Calculated properties

DFT-r2SCAN gives Si<sub>Hf</sub> in baddeleyite-type HfO<sub>2</sub> (charge 0, C1 symmetry, local vibrational mode: the highest of 2, mainly a stretch of O-Si) a share of the mode's kinetic energy (on an O 1.64 Å from the defect's Si) of 0.74, a share of the mode's kinetic energy (on the defect's Si) of 0.17 and a share of the mode's kinetic energy (on an O 1.72 Å from the defect's Si) of 0.04.

ωB97X-D3(BJ) predicts that gaseous MoOFCl⁻ (doublet, anion of: chlorofluorooxomolybdenum) has a Mo-O distance of 1.671 Å, a Mo-F distance of 1.927 Å, a Mo-Cl distance of 2.344 Å, a Cl-Mo-F angle of 118 degrees, a Cl-Mo-O angle of 117 degrees and a F-Mo-O angle of 125 degrees.

r2SCAN+rVV10 gives the reaction SiH2* → SiH* + H* (decomposition of an adsorbed fragment; the group's H moves to a surface Si atom that is two bonds from its site) bridging the two atoms of one dimer (Si and Si) on otherwise clean Si(001)-2x1 strained in plane by −3.0% (2.22 nm² cell) (remark: not checked against measurements; the path was followed in a higher electronic state) a reaction energy of 0.13 eV.

B2GP-PLYP-D3(BJ)//ωB97X-D3(BJ) predicts that the gas-phase electron-impact dissociative ionization e + BO(OH) → BO⁺ + OH + 2e (remark: not checked against measurements) has a thermochemical threshold energy at 0 K of 19.14 eV.